crystal; space group; system; method; remark; total magnetic moment per cell [μ_B]; maximum site-projected spin moment [μ_B]
MnO4Ti; P2/c, monoclinic; Vac_{Ti}^×, 24-atom simulation cell; DFT (LDA); not the ground state; 8; 2.147
AlGa2InP4; Amm2, orthorhombic; P_{Ga}^× (site 1 of 2), 32-atom simulation cell; EV93; doubtful; 0.222; 0.052
Al2Ca2Se5; P-3m1, trigonal; Ge_{Al}, on 1 of 8 sublattice sites; DD-r²SCANH; doubtful; 0.500; 0.097
MgVO3; Cmcm; In substituting for V, 1 in 6; r²SCAN+D3(BJ)-ATM; -; 4; 0.765